- NaMg15Zn15GaTe32 (P1): HSEsol calculated Eg 2.24 eV
- LiSrSb (Pnma), elements: metals: DFT-r2SCAN (remark: another defect is cheaper) E_form of the lowest-energy stoichiometric antisite pair 1.56 eV
- Mo3Au2N2 (P63/mmc): DFT-r2SCAN direction-averaged CLTE at 300 K (full QHA with r2SCAN) 9.7 ppm/°C, degree of cancellation of the positive thermal expansivity contribution by negative-γ phonon modes at T = 300 K (r2SCAN meta-GGA) 0.00 %, min. directional CLTE (r2SCAN, 300 K) 8.8 ppm/°C, largest principal thermal expansion coefficient at 300 K calculated with r2SCAN 9.5 ppm/°C
- hexagonal Sn₂Pd₄Cs₃ (P6̄): r²SCAN+rVV10 net spin moment 0.00 μB/atom
- rhombohedral Ti₈Au₃N₆ (R3̄m): DFT-r2SCAN formation enthalpy -1.51 eV/atom
- (101)-oriented tetragonal Cu₂NaSi₂ surface (I4/mmm): DFT-r2SCAN surface energy 0.84 J m⁻²
- triclinic Cu₂₁IrRh₆Mg₁₄ (P1): DFT-r2SCAN formation enthalpy -0.21 eV/atom
- triclinic CaBi₆O₂₀P₄ (P1̄): DFT-r2SCAN formation enthalpy -2.10 eV/atom
- monoclinic Co₇NaF₁₆ (C2): r²SCAN+U formation enthalpy -2.36 eV/atom
- tetragonal AlGaCu₂Se₄ (I4̄): DD-r²SCANH with spin-orbit coupling calculated Eg 1.80 eV; vs lab value: CuAl0.5Ga0.5Se2 (alloy): band gap = 2.21 eV (single crystal, 10 K, from A exciton series, wavelength-modulated reflectivity)
- (101̄1)-oriented rhombohedral Be₁₇Mg₂ surface (R3̄m): DFT-r2SCAN (remark: on the Be side of (10−11), next to Be) r2SCAN H₂* dissociation barrier 0.26 eV, ETS(H₂ dissociation, r²SCAN) 0.00 eV, final-state energy for H₂ dissociation onto adjacent sites (r2SCAN) -1.31 eV
- monoclinic ScMg₂CaSrLiN₄ (P2₁/m): r²SCAN+U ΔSCF, scaled to measurement estimated energy of the first Ce³⁺ 4f–5d absorption band 1.69 eV
- monoclinic MgP₂O₆ (magnesium metaphosphate) (C2/c): DFT-HSE06 calculated Eg 7.74 eV
- monoclinic Te₄S₅ (C2): r²SCAN+rVV10 net spin moment 0.00 μB/atom
- (001)-oriented tetragonal Ga₃Rh₂Ru₂Ti₂ surface (I4/mmm), slab: large: DFT-r2SCAN *H₂O adsorption energy ΔE from r2SCAN -0.40 eV, *NH₃ adsorption energy ΔE from r2SCAN -0.70 eV, ΔEad(H₂O) − ΔEad(NH₃) from DFT with r²SCAN 0.30 eV
- (102)-oriented tetragonal SnAl₂ZnAs₄ surface (I4̄2m), slab: large: the study of adsorption in HSE06 (starting from r²SCAN's structures) Ead of H using HSE06 -0.14 eV
- trigonal FeAcGe₂O₇ (P3₁21): r²SCAN+U theoretical density 5.70 g/cc, E_hull (compound itself excluded from the hull) 63 meV per atom
- orthorhombic InCoY₂ (Cmcm): DFT-r2SCAN formation enthalpy -0.36 eV/atom
- ZnTa2O6 (Pbcn), (131) surface: DFT-r2SCAN surface energy 1.09 J m⁻²
- MnIrB (Cmcm), (170) surface: DFT-r2SCAN workfunction 4.62 eV
- (201)-oriented orthorhombic GaZn₂CuTe₄ surface (P222₁): DFT-r2SCAN (remark: may be polar) surface energy 0.41 J m⁻²
- trigonal ReSc₄Y₇N₁₂ (P3m1): r²SCANh (remark: the magnetic order is undecided) maximum local moment m_max 1.18 μB, Js 0.07 T, energetic preference for ferromagnetism over the lowest-lying alternative ordering -4 meV per magnetic atom
- monoclinic ZnNi₁₀V₃ (C2/m): DFT-r2SCAN net spin moment 0.00 μB/atom
- triclinic Ti₁₅Gd₁₅NaPO₄₈ (P1): r²SCAN+U formation enthalpy -3.45 eV/atom